a 3-atom Co cluster on TiN(111) capped by 1 ML NH occupying the N sites of the following layer (lowest form found, unreacted with the surface) was studied in r2SCAN+rVV10 (remark: this method missed its lab check; the intact adatom is only metastable; rests on an intact structure that is metastable against reacting with the surface; an idealized termination), where its E_b/n relative to isolated adatoms (positive = attractive) equals 0.34 eV.
Ti_3/β-Si3N4(0001) (bare surface) (lowest form found, including any reaction with the surface) was studied in r2SCAN+rVV10 (remark: this method missed its lab check; may include a change of the surface itself; it reacts with the surface, and a lower structure may well be missing; the surface is metastable, as it has a lower form), where its E_b/n relative to isolated adatoms (positive = attractive) equals -0.37 eV, its excess energy per atom relative to the bulk metal equals -1.94 eV and its cluster binding energy per atom with respect to atoms in vacuum (> 0 if bound) equals 6.81 eV.
Within DFT (PBEsol), adsorbed Ir cluster of size n = 2 on Si(111) whose top Si atoms each carry one H (lowest form found, including any reaction with the surface) (remark: the same calculation in r2SCAN+rVV10 missed its lab check; an atom lies within the surface; it reacts with the surface, and a lower structure may well be missing) is found to have an E_b/n relative to isolated adatoms (positive = attractive) of 0.50 eV and an excess energy per atom relative to the bulk metal of 1.17 eV.
a 4-atom Pd cluster on bare cubic TaN(100), distorted (lowest form found, unreacted with the surface) was studied in DFT (PBEsol) (remark: the same calculation in r2SCAN+rVV10 missed its lab check; a soft, vacancy-free slab, unlike the real crystal), where its E_b/n relative to isolated adatoms (positive = attractive) equals 0.49 eV, its energy to remove one atom from the cluster as an isolated adatom equals 0.87 eV, its excess energy per atom relative to the bulk metal equals 0.60 eV, its cluster binding energy per atom with respect to atoms in vacuum (> 0 if bound) equals 3.84 eV and its energy cost of dividing into two surface-bound clusters with 2 and 2 atoms equals 0.99 eV.
Within r2SCAN+rVV10, W_5 on clean GaN(10-10) (lowest form found, unreacted with the surface) (remark: this method missed its lab check; the intact adatom is only metastable; a larger cell may hold a lower, longer shape; rests on an intact structure that is metastable against reacting with the surface; the program warned about an electronic state) is found to have an E_b/n relative to isolated adatoms (positive = attractive) of 1.45 eV and an energy to remove one atom from the cluster as an isolated adatom of 2.07 eV.
Within rev-vdW-DF2, an adsorbed Nb2 cluster on an α-cristobalite SiO2(101) slab with areal densities of 2.4 nm⁻² for OSi(CH3)3 and 2.4 nm⁻² for OH (lowest form found, unreacted with the surface) (remark: the same calculation in r2SCAN+rVV10 missed its lab check; an atom lies within the surface; may include a change of the surface itself; rests on an intact structure that is metastable against reacting with the surface; the flat form isn't level) is found to have an E_b/n relative to isolated adatoms (positive = attractive) of 2.17 eV and an energy to remove one atom from the cluster as an isolated adatom of 4.34 eV.
Within rev-vdW-DF2, Mn_6 on clean MgO(100) (lowest form found, unreacted with the surface) (remark: the same calculation in r2SCAN+rVV10 missed its lab check) is found to have an E_b/n relative to isolated adatoms (positive = attractive) of 1.08 eV, an energy to remove one atom from the cluster as an isolated adatom of 1.44 eV, a cluster binding energy per atom with respect to atoms in vacuum (> 0 if bound) of 1.94 eV, an energy cost of dividing into two surface-bound clusters with 4 and 2 atoms of 2.46 eV and an energy cost of dividing into two surface-bound clusters with 3 and 3 atoms of 2.92 eV.
Fe4/Mo(110) (lowest form found, unreacted with the surface) was studied in r2SCAN+rVV10 (remark: this method missed its lab check), where its E_b/n relative to isolated adatoms (positive = attractive) equals 0.29 eV, its energy to remove one atom from the cluster as an isolated adatom equals 0.44 eV, its excess energy per atom relative to the bulk metal equals 0.37 eV, its cluster binding energy per atom with respect to atoms in vacuum (> 0 if bound) equals 4.52 eV and its energy cost of dividing into two surface-bound clusters with 2 and 2 atoms equals 0.61 eV.
Within r2SCAN+rVV10, In3/Ag(111) (lowest form found, unreacted with the surface) (remark: this method missed its lab check) is found to have an E_b/n relative to isolated adatoms (positive = attractive) of 0.21 eV, an energy to remove one atom from the cluster as an isolated adatom of 0.40 eV and a cluster binding energy per atom with respect to atoms in vacuum (> 0 if bound) of 2.62 eV.
a 3-atom Nb cluster on Ir(111) (lowest form found, unreacted with the surface) was studied in DFT (PBEsol) (remark: the same calculation in r2SCAN+rVV10 missed its lab check), where its E_b/n relative to isolated adatoms (positive = attractive) equals -0.30 eV, its energy to remove one atom from the cluster as an isolated adatom equals -0.40 eV and its excess energy per atom relative to the bulk metal equals 0.22 eV.
a 2-atom Sn cluster on W(110), with half a layer of O in threefold hollows (2×1) (lowest form found, unreacted with the surface) was studied in DFT (PBEsol) (remark: the same calculation in r2SCAN+rVV10 missed its lab check), where its E_b/n relative to isolated adatoms (positive = attractive) equals 0.03 eV and its energy to remove one atom from the cluster as an isolated adatom equals 0.07 eV.